Calculated properties

| Formula | Space group | System | Theory | Mean lattice thermal conductivity at 300 K by the Boltzmann equation in r2SCAN, with one element's mass changed [W/(m K)] | Lattice thermal conductivity in its best direction at 300 K by the Boltzmann equation in r2SCAN, with one element's mass changed [W/(m K)] | Lattice thermal conductivity in its worst direction at 300 K by the Boltzmann equation in r2SCAN, with one element's mass changed [W/(m K)] | Ratio of the best direction's lattice thermal conductivity to the worst's at 300 K by the Boltzmann equation in r2SCAN, with one element's mass changed | Mean lattice thermal conductivity with one isotope of each element at 300 K by the Boltzmann equation in r2SCAN, with one element's mass changed [W/(m K)] | Mean width of the phonons, as a share of their frequency, at 300 K by the Boltzmann equation in r2SCAN, with one element's mass changed [%] |
|---|---|---|---|---|---|---|---|---|---|
| ThCoBi | F-43m | temperature: 300, mass of: Bi, mass: 121.8 | Boltzmann equation in r²SCAN, with Bi's mass set to 121.8 | 9.37 | 9.37 | 9.37 | 1.00 | 9.37 | 1.20 |
| ZnBeO<sub>2</sub> | I-42d | temperature: 300, mass of: Be, mass: 65.4 | Boltzmann equation in r²SCAN, with Be's mass set to 65.4 | 29.79 | 31.68 | 26.00 | 1.22 | 31.08 | 1.21 |
| ZnAl2SiN4 | I-42m | temperature: 300, mass of: Zn, mass: 27.0 | Boltzmann equation in r²SCAN, with Zn's mass set to 27 | 115.39 | 120.09 | 113.04 | 1.06 | 119.97 | 0.31 |
| PtGa<sub>2</sub>O<sub>5</sub> | C2/m | temperature: 300, mass of: Pt, mass: 70.0 | Boltzmann equation in r²SCAN, with Pt's mass set to 70 | 16.55 | 27.60 | 7.67 | 3.60 | 16.68 | 1.11 |